At the SCAN level, Ba₃SiSe₅ (I4/mcm) shows a mass per unit volume of 5.07 g/cm^3. In the lab, Ba3SiSe5 (orthorhombic, Pnma) shows a density of 5.035 g/cm³ (calculated from X-ray cell).

According to r2SCAN, Ga₃WN₅ (Cmc2₁) has a mass per unit volume of 6.01 g/cm^3, a formation energy ΔE_cp relative to the most competing phases of 141 meV per atom and a cohesive energy per atom of 4.94 eV atom⁻¹.